DFT results

Task: estimate the r2SCAN result for an H atom (neighbours Zn at 1.74 Å (which has 3 O), In at 2.07 Å (4 O), In at 2.09 Å (5 O); nearest O at 2.66 and 2.77 Å) at an O vacancy holding one H (charge +1; as H on metal; the missing O was bonded to 2 In and 1 Zn; nearest metals Zn at 1.8 Å, In at 2.1 Å, In at 2.1 Å, Ga at 3.3 Å and Zn at 3.5 Å) in amorphous InGaZnO4 (cooled at 3 K/ps) (remark: such values missed their lab check, which had only other elements; a learned potential made the glass; the sign means little, as η is near 1).
Answer: ²H QCC (C_Q) -0.037 MHz and electric field gradient asymmetry parameter 0.93